{"formula": "HfS₂", "case": "isolated sheet", "xc": "HSE06", "electron affinity [eV]": 4.9}
{"formula": "SrTcO3", "sg": "C2/m", "case": "(001) surface, 8.2 Å film", "xc": "r2SCAN+rVV10", "electron affinity [eV]": 3.8}
{"formula": "trigonal ordered In₀.₅Al₀.₅Sb₀.₅As₀.₅ (112̄0) surface", "sg": "P3m1", "case": "17.3 Å film", "xc": "HSE06", "electron affinity [eV]": 4.0}
{"formula": "monoclinic Pt₃Sn₂SeS₉", "sg": "Cm", "case": "isolated sheet, 2 layers", "xc": "r2SCAN+D3(BJ)", "remark": "doubtful", "electron affinity [eV]": 4.9}
{"formula": "monoclinic ordered In₀.₅Ga₀.₅Se", "sg": "C2/m", "case": "isolated sheet, 1 layer", "xc": "r2SCAN+D4", "electron affinity [eV]": 4.0}
{"formula": "monoclinic ordered HgS₀.₆Se₀.₄ (100) surface", "sg": "C2", "case": "14.2 Å film", "xc": "HSE06", "electron affinity [eV]": 4.9}
{"formula": "monoclinic ordered Sn₀.₂₅Ge₀.₇₅Se₀.₇₅Te₀.₂₅ (010) surface", "sg": "Cm", "case": "10.1 Å film", "xc": "TASK", "electron affinity [eV]": 3.6}
{"formula": "BaAsF", "sg": "C2/m", "case": "(010) surface, 8.9 Å film", "xc": "HSE06", "electron affinity [eV]": 2.0}
{"formula": "Rh2WO6", "sg": "P42/mnm", "case": "(001) surface, 4.5 Å film", "xc": "rMS-RPBEl", "electron affinity [eV]": 4.4}
{"formula": "monoclinic Sn₅Se₄ (010) surface", "sg": "P2₁/c", "case": "11.4 Å film", "xc": "r²SCAN", "electron affinity [eV]": 4.2}
{"formula": "trigonal KGeO₆I (112̄0) surface", "sg": "P312", "case": "5.0 Å film", "xc": "r2SCAN+rVV10", "electron affinity [eV]": 4.5}
{"formula": "rhombohedral ordered AlP₀.₅As₀.₅ (112̄0) surface", "sg": "R3̄m", "case": "7.2 Å film", "xc": "SCAN+rVV10", "electron affinity [eV]": 4.8}
{"formula": "InGa5Se2S4", "sg": "Cm", "case": "sheet, 1 layer", "xc": "LAK", "remark": "doubtful", "electron affinity [eV]": 3.6}
{"formula": "Cs5CuBi2", "sg": "R-3m", "case": "(11-20) surface, 6.4 Å film", "xc": "r²SCAN", "electron affinity [eV]": 1.2}
{"formula": "BeZn₂Te₃", "case": "(100)-oriented slab, about 8 Å thick ({110} on the underlying cubic axes)", "xc": "HISS", "electron affinity [eV]": 3.0}
{"formula": "monoclinic InAlBSb₃ (010) surface", "sg": "Cm", "case": "8.3 Å film", "xc": "LDA", "electron affinity [eV]": 4.5}